First-principles data

monoclinic Ba₂SnPbO₆ [C2/m, no. 12] | DFT (LDA) (remark: doubtful: the cell and its end members may not have kept one structure) | energy of mixing from BaPbO3 and BaSnO3 in the Imma structure 7.109 meV/atom